Calculated properties

Within DFT-PBE, La4TeS3O4 in Cm (-1% biaxial strain in the (100) plane) is found to have a strain energy of 1.751 meV atom⁻¹ and an average in-plane normal stress (+ tensile, − compressive) of -1.260 GPa. CsLaNF in R3m (-1.5% [11-20] uniaxial strain) was studied in CHGNet 0.3.0 (machine-learned potential), where its strain energy equals 0.798 meV atom⁻¹ and its axial stress under uniaxial loading (tensile positive) equals -0.913 GPa. Within PET-OMat-S (machine-learned potential), a sheet of AlN (-1.6% biaxial strain in its plane) is found to have a strain energy of 14.42 meV atom⁻¹ and an avg. in-plane σ_2D (tension > 0) of -3.554 N/m. ScTiBiAlO6 in R3 (-0.8% biaxial strain in the (0001) plane) was studied in CHGNet 0.3.0 (machine-learned potential), where its strain energy equals 1.023 meV atom⁻¹ and its average in-plane normal stress (+ tensile, − compressive) equals -1.683 GPa. Within MACE-MPA-0 (machine-learned potential), La2ScAlO6 in I4/m ((001)-plane biaxial strain: +1%) is found to have a strain energy of 2.212 meV atom⁻¹ and an average in-plane normal stress (+ tensile, − compressive) of 2.837 GPa. TlSe-type InGaSe2 in I4/mcm ((100)-plane biaxial strain: -3%) was studied in DFT (LDA), where its strain energy equals 11.97 meV atom⁻¹ and its average in-plane normal stress (+ tensile, − compressive) equals -2.803 GPa. YGaAlN3 in Cm (+0.75% [001] uniaxial strain) was studied in DFT-PBE, where its strain energy equals 0.360 meV atom⁻¹ and its axial stress under uniaxial loading (tensile positive) equals 1.327 GPa. A two-dimensional crystal of Hf2Sn2TeS3Se4 (biaxially strained in plane by +1%) was studied in DFT-PBEsol, where its strain energy equals 1.898 meV atom⁻¹ and its avg. in-plane σ_2D (tension > 0) equals 0.702 N/m. Within DFT (LDA), ZnHgTe2 in R3m ((0001)-plane biaxial strain: +2%, cell clamped out of plane) is found to have a strain energy of 8.265 meV atom⁻¹ and an average in-plane normal stress (+ tensile, − compressive) of 2.058 GPa. Within MACE-MPA-0 (machine-learned potential), spinel Si3N4 ((001)-plane biaxial strain: +1.5%) is found to have a strain energy of 7.621 meV atom⁻¹ and an average in-plane normal stress (+ tensile, − compressive) of 9.355 GPa. In2GaAlO6 in R3 ((0001)-plane biaxial strain: +1.6%, cell clamped out of plane) was studied in MACE-MPA-0 (machine-learned potential), where its strain energy equals 8.009 meV atom⁻¹ and its average in-plane normal stress (+ tensile, − compressive) equals 6.897 GPa. TaAs in I41md ((001)-plane biaxial strain: +1.6%) was studied in PET-OMat-S (machine-learned potential), where its strain energy equals 8.959 meV atom⁻¹ and its average in-plane normal stress (+ tensile, − compressive) equals 4.966 GPa.